r2SCAN gives a (1 1 0) slab of Ni4Pd [No. 139] (t_film = 9.0 Å) a density of electronic states g(E) within roughly 0.2 eV on either side of the Fermi level of 1.222 states/eV per atom, a spin polarization around the Fermi energy of -73.83 % and a largest local spin magnetic moment μ_spin of 0.940 μ_B.
rev-vdW-DF2 gives a (1 0 0) slab of Au2PdTi [No. 59] (t_film = 9.4 Å) a density of electronic states g(E) within roughly 0.2 eV on either side of the Fermi level of 0.800 states/eV per atom.
r2SCAN gives a (10-10) slab of SnLiS2 [No. 166] (t_film = 6.5 Å) a density of electronic states g(E) within roughly 0.2 eV on either side of the Fermi level of 0.196 states/eV per atom.
BLYP predicts that a (1 0 0) slab of Ir8Ta [No. 139] (t_film = 8.2 Å) has a density of electronic states g(E) within roughly 0.2 eV on either side of the Fermi level of 1.190 states/eV per atom.
r2SCAN gives a (10-11) slab of Mo2W3Ta2 [No. 166] (t_film = 11.4 Å) a density of electronic states g(E) within roughly 0.2 eV on either side of the Fermi level of 0.674 states/eV per atom.
r2SCAN predicts that ZnRu2V [No. 225] has a density of electronic states g(E) within roughly 0.2 eV on either side of the Fermi level of 0.830 states/eV per atom and a ⟨v_F⟩ of 3.469 10⁵ m/s.
r2SCAN+SOC gives a (1 1 0) slab of Al5Ir4Nb [No. 123] (t_film = 8.4 Å) a density of electronic states g(E) within roughly 0.2 eV on either side of the Fermi level of 0.406 states/eV per atom.
r2SCAN predicts that a (1 1 0) slab of Pt2Hf [No. 139] (t_film = 12.1 Å) has a density of electronic states g(E) within roughly 0.2 eV on either side of the Fermi level of 0.367 states/eV per atom.
r2SCAN gives a (11-20) slab of ZrSc2N2 [No. 166] (t_film = 9.6 Å) a density of electronic states g(E) within roughly 0.2 eV on either side of the Fermi level of 0.575 states/eV per atom.
optB88-vdW gives a (0 0 1) slab of VTiGe [No. 139] (t_film = 6.9 Å) a density of electronic states g(E) within roughly 0.2 eV on either side of the Fermi level of 0.850 states/eV per atom.
HSE06 predicts that Mn2BaPAs [No. 107] has a density of electronic states g(E) within roughly 0.2 eV on either side of the Fermi level of 0.425 states/eV per atom, a spin polarization around the Fermi energy of 11.50 % and a largest local spin magnetic moment μ_spin of 3.453 μ_B.
PBEsol predicts that the (001) surface of MoAl2 [Cmcm] (5.5 Å film) has a density of electronic states g(E) within roughly 0.2 eV on either side of the Fermi level of 0.944 states/eV per atom.